Task: estimate the DFT-r2SCAN result for HfMnO3 (R-3) (keeping the MnPtO3 lattice) (remark: without LO-TO splitting).
Answer: highest-frequency Γ mode without LO–TO splitting 695 1/cm

Task: estimate the PET-OMat-S (machine-learned potential) result for MoGeSi (Cmmm) (remark: without LO-TO splitting).
Answer: highest-frequency Γ mode without LO–TO splitting 362 1/cm